First-principles data

the gas-phase dissociative electron attachment e⁻ + SnFCl → SnCl⁻ + F
functional: PBE0-D3(BJ)//ωB97X-D3(BJ)
remark: not checked against measurements
0 K thermochemical limit for the reaction: 3.58 eV

the transition state of the gas-phase silylation TaCl5 + Si2Cl6 → Ta(SiCl3)Cl4 + SiCl4, singlet path
functional: ωB97X-D3(BJ)
imaginary frequency magnitude: 142 1/cm
length of the additional Ta-Cl bond between the two reactants: 2.58 Å
MBO of the extra Ta–Cl bond between the two reactants: 0.50
q_Hirshfeld (first reactant fragment): 0.15 e